Q: What does GFN1-xTB (tight binding) give for C7 Mo2 Si5 (R3m, #160) (biaxial ε∥ = +3%, (0001) plane)?
A: The density of states within about 0.4 eV of the Fermi level is 0.286 states/eV per atom.

Task: estimate the PBEsol result for Sr2FeO3Cl (P4/nmm) (+1.5% uniaxial strain along [110]) (remark: doubtful).
Answer: density of states within about 0.4 eV of the Fermi level 0.272 states/eV per atom and spin polarisation near the Fermi level -55.90 %

Q: What does r²SCAN give for C3 Hf1 V4 (P6_3/mmc, #194) (-2% strain applied along the [0001] axis)?
A: The density of states within about 0.4 eV of the Fermi level is 0.677 states/eV per atom, the energy relative to the unstrained cell is 5.273 meV/atom and the uniaxial stress, positive in tension is -7.043 GPa.

Q: What does WC give for C2 Ta1 Zr1 (P-3m1, #164)?
A: The density of states within about 0.4 eV of the Fermi level is 0.259 states/eV per atom.

Q: What does rSCAN give for WMo2ReS8 (P-6m2)?
A: The density of states within about 0.4 eV of the Fermi level is 0.239 states/eV per atom.

Q: What does PBE give for Co2 Ni2 Si5 Ti3 (Pmm2, #25) (biaxial ε∥ = +1%, (001) plane)?
A: The density of states within about 0.4 eV of the Fermi level is 0.419 states/eV per atom, the energy relative to the unstrained cell is 2.293 meV/atom and the mean in-plane stress, positive in tension is 2.482 GPa.

Q: What does rSCAN give for TiTa3Co8 (P3m1) (+1.5% uniaxial strain along [0001])?
A: The density of states within about 0.4 eV of the Fermi level is 1.329 states/eV per atom.

Task: estimate the rSCAN result for Co7 Pd2 Sn3 (P3m1, #156).
Answer: density of states within about 0.4 eV of the Fermi level 0.748 states/eV per atom, spin polarisation near the Fermi level -54.01 % and largest spin moment on one atom 1.998 μB